ωB97M-V/SMD//B3LYP-D4 with 12 explicit outer waters plus a DLPNO-CCSD(T) correction found without them run on acid–base equilibrium [Pt(NH3)2(H2O)2]²⁺ ⇌ H⁺ + [Pt(NH3)2(OH)(H2O)]⁺ in aqueous medium (remark: the same calculation in ωB97M-V/SMD missed its lab check; the method's mean absolute error on like measurements is 1.9 log units) finished: pKa at 25 °C = 4.1
r2SCAN-D4/SMD//B3LYP-D4 with no outer waters and a literature proton hydration energy run on the aqueous equilibrium [Ce(OH)(H2O)7]²⁺ ⇌ [Ce(OH)2(H2O)5]⁺ + H2O + H⁺ (remark: the same calculation in ωB97M-V/SMD missed its lab check; the method's mean absolute error on like measurements is 4.0 log units; Ce's f orbital was held fixed, which can move it by several kJ/mol) finished: pKa at 25 °C = 9.7
r2SCAN-D4/SMD//B3LYP-D4 with no outer waters and a literature proton hydration energy run on ionization of aqueous C6H5N3 to C6H4N3⁻ and H⁺, ligand, in any protonation state: benzotriazole (remark: the same calculation in ωB97M-V/SMD missed its lab check; the method's mean absolute error on like measurements is 3.4 log units) finished: pKa at 25 °C = 12.5
r2SCAN-D4/SMD//B3LYP-D4 with no outer waters and a literature proton hydration energy run on aqueous equilibrium [CoCl4(H2O)2]⁻ ⇌ [CoCl4(OH)]²⁻ + H2O + H⁺ (remark: the same calculation in ωB97M-V/SMD missed its lab check; the method's mean absolute error on like measurements is 4.0 log units; a closed shell was kept, though an open one is lower; a structure keeps a stray imaginary mode) finished: pKa at 25 °C = 5.1